Calculated properties

## Pb3Ti2O7 (space group Imm2)
r2SCAN results
cell volume per atom: 15 Å^3/atom

## KCuIn2S4 (space group I-4m2)
PET-MAD, quasi-harmonic to first order, on a structure that the potential relaxed and DFT didn't results
average linear thermal expansion coefficient at 300 K (machine-learning potential): 13.3 ppm/K
MLIP-predicted mean CLTE, 300 K to 1000 K: 14.1 ppm/K
thermodynamic Grüneisen parameter at 300 K computed with a machine-learned interatomic potential: 1.13
(∂P/∂T)_V at 300 K from a machine-learned interatomic potential: 1.82 MPa/K
axial thermal expansivity along a at T = 300 K using a machine-learned force field: 13.7 ppm/K
coefficient of thermal expansion in the b direction at 300 K calculated with a machine learning interatomic potential: 13.7 ppm/K

## orthorhombic InLiSSe (space group Pmm2, no. 25)
a calculation of effective masses (r2SCAN on HSE06's structure, without spin-orbit coupling) results
energy separation between the VBM and the opposite-spin valence band edge: 0.00 eV

## cubic MgRhTlZr (space group F-43m, no. 216)
r2SCAN+rVV10 results
density ρ: 9.72 g/cc
decomposition energy (negative if stable): 145 meV atom⁻¹
cohesive energy (E<sub>coh</sub>): 4.33 eV/atom

## monoclinic YCH (space group C2/m, no. 12), species: H2
r2SCAN results
energy release (−ΔE) on reactive uptake of H<sub>2</sub>: 1.16 eV per molecule
first-step H<sub>2</sub> uptake by mass: 0.99 %

## rhombohedral AsF<sub>6</sub>In (space group R-3, no. 148)
r2SCAN+rVV10 results
magnetic moment per atom: 0.0 μ_B/atom

## ZnAl (space group P4/nmm)
r2SCAN results
magnetic moment per atom: 0.0 μ_B/atom

## rhombohedral Nb<sub>7</sub>Zr (space group R-3m, no. 166)
PBEsol with the coupling to phonons results
γ: 68.31 mJ/(mol K²)

## rhombohedral Cr<sub>2</sub>Se<sub>3</sub>
r2SCAN+rVV10 results
magnetic moment per atom: 1.2 μ_B/atom

## tetragonal AuCaI (space group P4/nmm, no. 129)
optB86b-vdW results
formation energy per atom: -1.1 eV/atom

## CaMgAl (space group Imma)
r2SCAN, from the optical spectrum results
free-carrier plasma energy: 5.26 eV

## rhombohedral AcO<sub>3</sub>Sc (space group R-3c, no. 167)
r2SCAN results
density ρ: 7.67 g/cc
decomposition energy (negative if stable): 7 meV atom⁻¹
cohesive energy (E<sub>coh</sub>): 7.03 eV/atom

## monoclinic Ca<sub>2</sub>O<sub>7</sub>P<sub>2</sub> (space group C2/m, no. 12)
r2SCAN results
magnetic moment per atom: 0.0 μ_B/atom

## Sc2(CN2)3 (space group C2/m), gap: HSE06, wavelength: 589, thickness: 500
r2SCAN with independent particles and HSE06's gap, where absorption reaches 1 per μm results
remark: by direct transitions alone, 0.34 eV above the indirect gap
E(α = 1 μm⁻¹): 4.37 eV

## tetragonal Ba<sub>2</sub>ORb<sub>5</sub> (space group I-4m2, no. 119)
r2SCAN+rVV10 results
formation energy per atom: -0.6 eV/atom

## tetragonal Co<sub>2</sub>Ge<sub>2</sub>Y (space group I4/mmm, no. 139)
r2SCAN, from the Fermi surface results
⟨ħω_p⟩: 3.91 eV

## rhombohedral BaO<sub>3</sub>Sn<sub>2</sub> (space group R-3m, no. 166)
r2SCAN results
electron effective mass: 0.42 m0

## tetragonal Au<sub>4</sub>Cd<sub>2</sub>Sr (space group I4/mmm, no. 139)
r2SCAN results
cell volume per atom: 21 Å^3/atom

## trigonal As<sub>2</sub>Be<sub>2</sub>Sr (space group P-3m1, no. 164)
r2SCAN+rVV10 results
frequency of the softest optical mode at the Brillouin-zone center: 84 1/cm
highest zone-centre phonon wavenumber with the longitudinal-optical (LO) correction: 500 1/cm

## NaSb3O4Cl2 (space group Amm2)
HSE06 results
calculated electronic band gap: 2.9 eV

## rhombohedral B<sub>6</sub>Hf<sub>2</sub>Mo (space group R-3m, no. 166)
r2SCAN results
formation energy per atom: -0.8 eV/atom

## cubic CaPtSr (space group F-43m, no. 216)
PBEsol results
magnetic moment per atom: 0.0 μ_B/atom

## hexagonal Al<sub>3</sub>Tc<sub>2</sub>Th (space group P6/mmm, no. 191)
PBE results
cell volume per atom: 18 Å^3/atom

## tetragonal BaPtSn<sub>3</sub> (space group I4mm, no. 107)
r2SCAN results
r2SCAN resistivity of a square wire of width 8 nm at 300 K: 41.8 uOhm cm

## Cu3Au-type MnNi<sub>3</sub>
r2SCAN results
formation energy per atom: -0.2 eV/atom

## tetragonal CuGaGe<sub>2</sub>P<sub>4</sub> (space group I-4, no. 82)
r2SCAN+rVV10 results
calculated electronic band gap: 0.9 eV

## tetragonal GeLaORh (space group P4/nmm, no. 129)
r2SCAN results
density ρ: 7.38 g/cc
decomposition energy (negative if stable): -47 meV atom⁻¹
DOS at E<sub>F</sub>: 0.25 per eV per atom

## tetragonal MoSi<sub>2</sub>Tc<sub>2</sub> (space group I4mm, no. 107)
PBEsol results
formation energy per atom: -0.4 eV/atom

## monoclinic Cl<sub>2</sub>Xe (space group P2/c, no. 13)
r2SCAN+D3 results
magnetic moment per atom: 0.0 μ_B/atom

## trigonal BiPb<sub>3</sub>ScTh<sub>3</sub> (space group P3m1, no. 156)
r2SCAN results
cell volume per atom: 33 Å^3/atom

## ZnGeTeO6 (space group P312)
HSE06 results
calculated electronic band gap: 3.9 eV

## tetragonal Cd<sub>2</sub>HgPd (space group I4/mmm, no. 139)
r2SCAN results
density ρ: 11.70 g/cc
decomposition energy (negative if stable): 69 meV atom⁻¹
cohesive energy (E<sub>coh</sub>): 1.86 eV/atom
DOS at E<sub>F</sub>: 0.30 per eV per atom